First-principles data

1. free-standing β-Ga₂O₃ (2̄01) slab (C2/m phase) with 6 cation layers, Miller indices based on a 12.2 × 3.0 × 5.8 Å unit cell, relaxed in-plane lattice constants, areas taken before relaxation, unpassivated: r2SCAN+rVV10 (remark: not checked against measurements) average bond length d_avg in cation layer 1 from the surface (mean of both sides of the slab) 1.922 Å, average bond length d_avg in cation layer 2 from the surface (mean of both sides of the slab) 1.932 Å, average bond length d_avg in cation layer 3 from the surface (mean of both sides of the slab) 1.936 Å
2. gaseous CoO2, name: cobalt dioxide: ωB97M-V//ωB97X-D3(BJ) (remark: not checked against measurements; the double hybrid and the other functionals disagree; spin-contaminated; lacks the spin-orbit correction) VDE of the anion 3.33 eV
3. gas-phase ion-pair formation e⁻ + AlH2(nPr) → AlH(nPr)⁺ + H⁻ + e⁻: B2GP-PLYP-D3(BJ)//ωB97X-D3(BJ) (remark: not checked against measurements) thermochemical threshold Eth(0 K) 9.23 eV
4. amorphous In-Ga-Zn-O (In:Ga:Zn = 2:1:2), O atom (bonded to 2 In and 2 Ga; 3.51 Å from the defect) at interstitial H (charge +1; as a hydroxyl; nearest metals In at 2.5 Å, Ga at 2.7 Å, In at 2.7 Å, In at 2.9 Å and Ga at 2.9 Å): LAK on r2SCAN geometries (remark: such values missed their lab check; a learned potential made the glass) NQCC C_Q for ¹⁷O -2.13 MHz